Nb4ZnGeC2 [P-6m2] by r²SCAN → σ_abs/V for a small spherical nanoparticle in water at λ = 400–700 nm 13 μm²/μm³, σ_abs/V for a small spherical nanoparticle in water at λ = 700–1350 nm 5.1 μm²/μm³